First-principles data

crystal	space group	system	method	remark	result	expt.
gallium oxide	-	(100)-cut slab, about 12 Å thick, with Al for the outermost Ga	GGA-PBE	-	electron affinity χ 4.4 eV	-
Fe3Co	Cmmm	(010) surface, 8.1 Å film	r2SCAN meta-GGA	-	work function 4.9 eV	-
ordered W₀.₅Mo₀.₅Se₀.₂₅Te₁.₇₅	Pm	Bi at the Te position (BiTe) (site 5 of 7), 1 in 14	optB88-vdW	-	density of states within about 0.4 eV of the Fermi energy 0.351 states/eV per atom	-
Cu₃PdAs₂(001) surface	P4̄m2	11.8 Å film	DFT-LDA	-	work function 4.9 eV	-
manganese sulfide	R3̄m	neutral missing Mn atom (VMn), 28-atom cell	r2SCAN meta-GGA	doubtful: the moment doesn't fit the electron count, so bands are partly filled on this k-mesh	total spin magnetic moment of the cell 3.24 μ_B; largest single-site spin moment (m_max) 4.279 μ_B	-
PbBaCs₈Br₁₂	R3̄	-	GGA-PBE	-	static relative permittivity 9	-
ordered AlAs₀.₅Sb₀.₅	R3m	neutral missing Al atom (VAl) (next to 1 As and 3 Sb), 28-atom cell	r2SCAN meta-GGA	-	mean outward relaxation of the nearest neighbours around the defect -0.293 Å; largest atomic shift in the host crystal 0.359 Å	-
InGaP2	Pmn21	(110) surface, 7.1 Å film	GGA-PBEsol	-	ionization potential (IP) 4.4 eV	-
B₂NP(112̄0) surface	R3m	5.8 Å film	DFT-LDA	-	ionization potential (IP) 5.6 eV	-
gold dioxide	-	(001)-cut slab, about 7 Å thick, with Cu for the outermost Au	PBE+D3(BJ)	-	calculated Eg 0.0 eV	-
B₄NP₃	Pmm2	neutral Li in an interstitial position (Liᵢ), 32-atom cell, from the pure elements	SevenNet-0 (machine-learned potential)	-	formation enthalpy 1.3 eV	-
Al₂Cu₃Ni₃(112̄0) surface	R3̄m	8.1 Å film	GGA-PBE	-	density of states within about 0.2 eV of the Fermi energy 0.596 states/eV per atom	-
ordered Sn₀.₂Si₀.₈C	R3m	-	r2SCANh	-	calculated largest gap near EF 1.904 eV; calculated energy gap between occupied and unoccupied states 1.904 eV	-
ordered AlP₀.₅As₀.₅	P3m1	-	MACE-MPA-0 (machine-learned potential)	-	volume 22 Å3/atom	-
2H-silicon	-	-	PW91	-	calculated Eg^dir 1.061 eV	Si (phase not stated): smallest direct gap 3.4 eV (4 K)
MoZn7	Fm-3m	-	optB86b-vdW	-	density of states within about 0.4 eV of the Fermi energy 0.276 states/eV per atom	-